crystal & symmetry & case & method & remark & result & measured \\
\hline
YSc2In2N5 & #12 & - & HSE06 & - & calculated E_g^dir 2.600 eV & - \\
Mg4VPAs6 & #8 & - & PBEsol & - & V/N 24.5 Å³/atom & - \\
Sn2AsS & #166 & -2.4% uniaxial strain along [11-20] & HISS & - & calculated VBM–CBM gap 0.00 eV & - \\
AlYSn2 & I4/mmm & - & PBEsol & - & bulk elastic modulus 68 GPa & - \\
RbCdSbBr3Cl3 & P1 & -0.8% uniaxial strain along [100] & r2SCAN & - & minimum optical phonon frequency ω_min at the Γ point (imaginary modes negative) 26.09 cm-1; average ε_∞ 3.237; directionally averaged long-wavelength refractive index 1.799 & - \\
Y3Se2SF3 & R32 & - & PBEsol & - & ε(0) 17.8 & - \\
PbSi3CGe3 & Pmm2 & +1.2% biaxial strain in the (100) plane & HSE06 & without LO-TO splitting & top zone-centre optical mode 738 cm-1 & - \\
TiTaCo2Si2 & #38 & -2.4% biaxial strain in the (010) plane & MS1 & - & V/N 12.8 Å³/atom & - \\
rhombohedral KNbO3 & #160 & +1.5% shear strain between [11-20] and [1-100] & r2SCAN & - & ε(0) 34.7 & unstrained KNbO3 (Amm2): static permittivity = 700 (293 K, approximate value) \\
BaMg2InGa & #107 & - & r2SCAN & - & lattice parameter along the a axis 4.794 Å; c 12.11 Å; theoretical density 4.421 g/cm3; mean nearest-neighbour distance 2.965 Å & - \\
L10 VPt & - & +1% uniaxial strain along [001] & HSE06 & without LO-TO splitting & top zone-centre optical mode 232 cm-1 & - \\
Ge2SSe3 & #8 & -1.2% biaxial strain in the (001) plane & HSE06+D3(BJ) & - & minimum optical phonon frequency ω_min at the Γ point (imaginary modes negative) 67.67 cm-1 & - \\
LuInV2O8 & I-4 & - & r2SCAN & - & E_form -2.73 eV per atom & - \\
LaSc2AlN4 & #47 & on the lattice of YSc2AlN4 & r²SCAN+SOC & - & density of states within about 0.2 eV of the Fermi energy 0.103 states/eV per atom & - \\
Mg2SiO4 & #164 & - & PBEsol+D3(BJ) & - & average ε_∞ 2.838; directionally averaged long-wavelength refractive index 1.685; linear birefringence (e-ray index minus o-ray index) 0.024 & Mg2SiO4 (forsterite, Pnma): refractive index = 1.63 (at 589 nm, anisotropic crystal), size of the birefringence = 0.035 (at 589 nm) \\
wurtzite InN & P63mc & -4.5% biaxial strain in the (10-10) plane, other dimensions held & r2SCAN & - & ΔE vs. the undeformed cell 69.71 meV atom⁻¹; mean in-plane stress σ_∥ (positive = tensile) -16.97 GPa & - \\